Simulation summary

Formula, Case, Method, Remark, Result
W(110) surface covered by half a monolayer of oxygen on triply coordinated sites in a (2×1) pattern, "MoCl5 adsorbed on a full inhibitor layer of butanethiol (bound by BuSH → C4H9S* + ½ H2; 5.3 per nm²), A = 1.70 nm² per cell", optB88-vdW//r²SCAN+rVV10, "not checked against measurements; the adsorbed precursor is ionized, so this holds only at about one per cell", "energy of molecular adsorption, with negative values meaning bound -1.37 eV"
a-HfO2 (6.7 OH/nm²), "tetrakis(dimethylamido)hafnium adsorbed on a full inhibitor layer of butyltrihydroxysilane (bound by Si(nBu)(OH)3 + OH* → SiC4H11O3* + H2O; 4.2 per nm²), less one molecule per cell,, A = 1.19 nm² per cell", r²SCAN+rVV10, not checked against measurements; one patch of a glass that a learned potential made; the reference layer relaxed to a lower form, "energy of molecular adsorption, with negative values meaning bound -0.99 eV"
bare TiN(100), "diethylzinc adsorbed on a full inhibitor layer of aniline (bound by aniline → C6H6N* + ½ H2; 4.5 per nm²), less one molecule per cell,, 1.78 nm² cell", r²SCAN+rVV10, its electronic state is in doubt, minimum interatomic distance between H of the adsorbed molecule and Ti of the substrate surface 2.31 Å; elevation of the precursor's Zn above the highest non-hydrogen atom of the undisturbed layer -1.3 Å; Bader charge of the adsorbate -0.01 e
α-cristobalite SiO2(101) with 4.9 Cl per nm², "reaction MoOCl4 → MoOCl4(Cl)* (in which the surface's Si-Cl bond parts, with what it took from the surface in brackets), 1.63 nm² cell, gas at 10 Pa", transition-state theory on r²SCAN+rVV10, "this method missed its lab check on sticking probabilities; the product can fall back, so it assumes a further step that takes 1 s", "log10(r_net / s⁻¹) per site at 150 °C, competing reactions neglected -13.4; log10(r_net / s⁻¹) per site at 250 °C, competing reactions neglected -12.7; log10(r_net / s⁻¹) per site at 350 °C, competing reactions neglected -12.8; log10(r_net / s⁻¹) per site at 450 °C, competing reactions neglected -12.9"